DFT results

r2SCAN meta-GGA run on Zr₄NiS₈ (C2/m, monoclinic) finished: B0 = 65 GPa
MACE-MPA-0 (machine-learned potential) run on A15 Mo3Pt (Pm-3n) finished: B0 = 305 GPa